Simulation summary

## monoclinic BiCrO₄Cl [C2/m]
DFT (r2SCAN) results
CBM effective mass: 3.50 m0